Calculated properties

| Crystal | System | Method | Remark | Result |
|---|---|---|---|---|
| gaseous IrFCl3 | name: trichlorofluoroiridium | binary-encounter-Bethe (BEB) theory on Hartree-Fock orbitals with an ωB97M-V threshold | not checked against measurements; its ionization threshold is unsure | total cross section for ionization by electron impact at 12 eV 0.0554 Å² |
| gaseous HfCl3(OMe) | name: trichloro(methoxo)hafnium | binary-encounter-Bethe (BEB) theory on G0W0 levels//ωB97X-D3(BJ) | not checked against measurements | total cross section for ionization by electron impact at 12 eV 0.0857 Å²; total cross section for ionization by electron impact at 15 eV 2.37 Å²; total cross section for ionization by electron impact at 20 eV 6.81 Å²; total cross section for ionization by electron impact at 30 eV 12.8 Å²; total cross section for ionization by electron impact at 50 eV 17.6 Å²; total cross section for ionization by electron impact at 70 eV 18.6 Å² |